Task: estimate the ωB97M-V/SMD//B3LYP-D4 result for the wet-etch step in which aqueous HF2⁻ breaks the W-O bond of the WO3 cluster model WO2(OH)-OWO2OH (1 further explicit water, etchant at 1 mol/L, a path on which the metal first binds the new group) (remark: this method missed its lab check; includes the metal's uptake of water; the metal may hold too few waters; with so few waters the separated reactants lie too high, so the etchant seems too reactive; forms with a further bridge, which can be much lower, were left out).
Answer: electronic energy of the reactant complex relative to the isolated reactants -84.5 kJ mol⁻¹, ΔEel(INT1, bond intact, new non-aqua ligand on the metal) vs. separated reactants -134.7 kJ mol⁻¹, second-TS electronic energy referenced to the separated reactants, W-F forms and H transfer -99.0 kJ mol⁻¹, relative electronic energy of intermediate 2 with the bond uncleaved and a new ligand other than water at the metal center (separated reactants = 0) -168.1 kJ mol⁻¹, electronic energy of TS3 (W-O bond cleavage) relative to the separated reactants -119.8 kJ mol⁻¹ and product complex (PC) electronic energy relative to infinitely separated reactants -141.4 kJ mol⁻¹

Task: estimate the DFT (r2SCAN) result for a nearest-neighbor As_N–Fe_Ga pair in GaN (in its lowest form at each charge) (remark: not checked against measurements).
Answer: (0/-1) thermodynamic transition level above the valence band edge 2.34 eV, pressure derivative of the (0/-1) level position above the valence-band maximum 5 meV/GPa and d(EC − ET)/dp, 0/-1 level 30 meV/GPa

Q: What does DFT (r2SCAN) give for a nearest-neighbor B_Al–Zr_Al pair in AlN (charge +1, C1 symmetry, atom: the defect's B, with 4 N as neighbours) (remark: the structure may be metastable in r2SCAN; the defect has a further local mode, which wasn't calculated)?
A: The ωE (stiffest axis, all other atoms clamped) is 655 cm-1, the Einstein-oscillator wavenumber ν̃_E for one atom vibrating along its second-stiffest axis in an otherwise rigid lattice is 617 cm-1 and the lowest principal Einstein frequency of the atom with the rest of the lattice held fixed is 576 cm-1.

Task: estimate the transition-state theory with Eckart tunneling on r²SCAN-D4//ωB97X-D3(BJ) result for the homogeneous gas-phase protolytic reaction between Ta(CH3)3Cl2 and HI producing Ta(CH3)2Cl2I and CH4 (remark: the same calculation in ωB97M-V missed its lab check on rates).
Answer: base-10 logarithm of the limiting high-pressure rate constant k∞ in cm³ molecule⁻¹ s⁻¹ at 100 °C -17.3, base-10 logarithm of the limiting high-pressure rate constant k∞ in cm³ molecule⁻¹ s⁻¹ at 200 °C -16.6, base-10 logarithm of the limiting high-pressure rate constant k∞ in cm³ molecule⁻¹ s⁻¹ at 300 °C -16.0 and base-10 logarithm of the limiting high-pressure rate constant k∞ in cm³ molecule⁻¹ s⁻¹ at 400 °C -15.6

Q: What does RPBE at r²SCAN's lattice give for a nearest-neighbor Ge_Zr–N_O pair in monoclinic ZrO2 in P21/c (charge +4, at a 3-fold site of O, C1 symmetry)?
A: The length of the shortest N–O bond at the defect center is 1.302 Å.

Task: estimate the DD-PBE0 on HSE06 geometries result for the Zn_Ge defect in rutile GeO2 in P42/mnm (charge -1, spin 1/2, about D2h symmetry, nucleus: O with 2 Ge at 1.84 to 1.87 Å and 1 Zn at 1.95 Å, 1.95 Å from the atom with the most spin, mean of 4 alike).
Answer: ¹⁷O hyperfine coupling (Axx + Ayy + Azz)/3 -37.0 MHz, anisotropic ¹⁷O hyperfine coupling constant b (A∥ = a + 2b) -29.5 MHz, quadrupolar coupling constant χ of oxygen-17 8.76 MHz and spin-up minus spin-down electron count in the atom's Voronoi cell 0.175 electrons

Q: What does DFT (r2SCAN) give for Mo segregated to the Σ3 (112)[1-10] coherent twin STGB in body-centred cubic W (substituting for W, 1.36 solute atoms per nm²)?
A: The nearest-neighbor Mo-W distance (shortest) is 2.71 Å, the Bader-analysis charge state of the molybdenum solute (negative = electrons gained) is 0.13 e and the expansion normal to the boundary relative to the clean boundary is 0.00 Å.

Q: What does HSE06 on r²SCAN geometries give for an O atom (bonded to 3 Ga; 3.50 Å from the defect) at an O vacancy (charge +2; the missing O was bonded to 3 Ga; nearest metals Ga at 1.9 Å, Ga at 2.2 Å, Ga at 2.8 Å, Ga at 3.0 Å and Ga at 3.3 Å) in amorphous In-Ga oxide (In:Ga = 1:5) (remark: such values missed their lab check; a learned potential made the glass; includes a lasting rearrangement of the glass)?
A: The ¹⁷O NMR quadrupolar coupling parameter C_Q is 6.17 MHz.

Task: estimate the r²SCAN+rVV10 result for a hexagonal wurtzite Zn0.67Mg0.33O(0001) slab between the N-terminated (111) surfaces of two VN electrodes shorted together (8 cation planes thick, ordered alloy with zigzag chains of the rarer cation, rock-salt VN strained to fit the film, abrupt single-domain model, planes counted from the interface that the polarization points away from) (remark: not checked against measurements; an electrode reconstructed).
Answer: out-of-plane polar displacement of cations relative to anions in cation layer 7 0.61 Å and out-of-plane polar displacement of cations relative to anions in cation layer 8 0.66 Å

Task: estimate the LAK on r²SCAN geometries result for an O atom (bonded to 1 In and 3 Ga; 3.25 Å from the defect) at an O vacancy with one H 3.5 Å away (charge -1; as H on metal; the missing O was bonded to 1 In and 2 Ga; the metals nearest to the vacant site are In at 1.5 Å, Ga at 1.7 Å, In at 2.6 Å, Ga at 2.9 Å and Ga at 3.2 Å) in amorphous In-Ga-Zn-O (In:Ga:Zn = 1:2:1) (remark: such values missed their lab check; a learned potential made the glass; metals trap two of the electrons, and in HSE06 such forms are almost never as stable as charge +1).
Answer: ¹⁷O NMR quadrupolar coupling parameter C_Q 2.87 MHz

Task: estimate the HISS result for a C vacancy near the interface of SiO2 on 4H-SiC(1-100) (0.2 Å into the 4H-SiC from interface 2, at a site bonded to 1 O + 3 Si) (remark: one site in one model; a metastable level in HSE06; the defect moves or rebonds away from this site; includes a wider rearrangement of the stack; the same calculation in HSE06 missed its lab check).
Answer: +2/+1 trap level above the valence band edge of 4H-SiC 0.72 eV and +1/0 trap level above the valence band edge of 4H-SiC 0.45 eV

Q: What does RPBE ΔSCF on r²SCAN+rVV10 geometries give for an O atom (in OH; bonded to H, and to 3 Co of the surface) of the adsorbed product of the step H2O → OH* + H* (H2O dissociates at a bond to H) on clean (0001) surface of cobalt (coverage 1.19 per nm²) (remark: the product may have lower forms)?
A: The O 1s core-level binding energy relative to EF (calibrated against one experimental peak) is 531.57 eV.